First-principles data

At the GGA-PBEsol level, orthorhombic Li4BaMgSi2 (space group Pmm2) (-3.6% biaxial strain in the (100) plane, other dimensions held) (remark: doubtful: the average over energy may be far from the value at the Fermi level itself, and can even change the other way) shows a density of states within about 0.2 eV of the Fermi level of 0.163 states/eV per atom.

According to vdW-DF-cx, tetragonal Cu2TlSe2 (space group I4/mmm) (on the lattice of Ag2TlSe2) has a density of states within about 0.2 eV of the Fermi level of 0.698 states/eV per atom.

At the GGA-PBEsol level, WMoN2 (space group Pmm2) (-1% biaxial strain in the (100) plane) shows a density of states within about 0.2 eV of the Fermi level of 0.501 states/eV per atom, an energy relative to the unstrained cell of 4.895 meV/atom and a mean in-plane stress, positive in tension of -8.049 GPa.

According to RPBE+SOC, hexagonal HfTaN2 (space group P-6m2) (+0.5% uniaxial strain along [0001]) has a density of states within about 0.2 eV of the Fermi level of 0.310 states/eV per atom and a mean Fermi velocity of 4.933 10⁵ m/s.